First-principles data

AlAs<sub>2</sub>Ga<sub>4</sub>P<sub>3</sub> (R3m, #160)
functional: HSE
calculated lowest direct bandgap: 2.066 eV

Lu<sub>4</sub>PdPt<sub>3</sub>Si<sub>4</sub> (C2, #5)
functional: PET-MAD-S 1.6 (machine-learned potential)
K<sub>0</sub>: 117 GPa

Nb<sub>3</sub>Ni<sub>4</sub>Ti (I4mm, #107)
functional: r²SCAN
density: 8.268 g/cm³
average nearest-neighbour interatomic distance: 2.556 Å
lattice parameter a: 4.416 Å
unit cell dimension c: 11.56 Å
Ti–neighbour distance averaged over the 14 closest atoms: 2.854 Å
Nb–neighbour distance averaged over the 14 closest atoms: 2.860 Å

BiO<sub>8</sub>SbSc<sub>2</sub> (Cmmm, #65), (010)-oriented surface, 3.5 Å thin film
functional: HISS
remark: doubtful: it includes the strain energy of another functional's geometry
surface energy σ: 1.06 J/m2

GeSi2 (P63/mmc), neutral Si vacancy (next to 4 Si), 36-atom cell
functional: optB86b-vdW
M<sub>tot</sub> per cell: 0.021 μ_B
largest single-site spin moment (m<sub>max</sub>): 0.002 μ_B

Ba<sub>3</sub>O<sub>9</sub>Ru<sub>2</sub>Zr (P6<sub>3</sub>/mmc, #194)
functional: revTPSS
remark: doubtful: it includes the strain energy of another functional's geometry
E<sub>form</sub>: -2.36 eV/atom

Hf<sub>2</sub>NTi (Immm, #71), (010)-oriented surface, 8.1 Å thin film
functional: MS0
remark: doubtful: it includes the strain energy of another functional's geometry
surface energy σ: 1.99 J/m2

ordered Mg<sub>0.5</sub>Zn<sub>0.5</sub>O (Pmma, #51), (100)-oriented surface, 10.6 Å thin film
functional: HSE
conduction band minimum below the vacuum level: 2.11 eV

HfK<sub>2</sub>Se<sub>4</sub>Sn (P2/m, #10), neutral K vacancy (V<sub>K</sub>) (site 2 of 2), 32-atom host supercell, chemical potentials taken from the elemental phases
functional: SCAN
remark: doubtful: it includes the strain energy of another functional's geometry
defect formation enthalpy ΔH<sub>f</sub>: 1.88 eV

SrCoGe2O6 (C2/c)
functional: HSE12
largest single-site spin moment (m<sub>max</sub>): 2.740 μ_B

Ga<sub>3</sub>Rh<sub>2</sub>Sr<sub>2</sub> (C2/m, #12), Ru-for-Rh substitution (Ru<sub>Rh</sub>), 1/8 substitution
functional: HSE
remark: doubtful: the cells may differ in a second way, such as a distortion that only some of them made, so their differences needn't come from the stated change
D(E) averaged from about 0.4 eV below to about 0.4 eV above E<sub>F</sub>: 0.322 states/eV per atom

AlHf<sub>4</sub>N<sub>2</sub>Zn (P-6m2, #187), (11-20)-oriented surface, 8.0 Å thin film
functional: r²SCAN
surface energy σ: 2.09 J/m2